Calculated properties

V single atom on pristine InSe monolayer, free-standing
functional: RPBE on r²SCAN+rVV10 geometries
remark: the same calculation in r2SCAN+rVV10 missed its lab check
binding energy (at its deepest site, against the free atom, positive if bound): 2.37 eV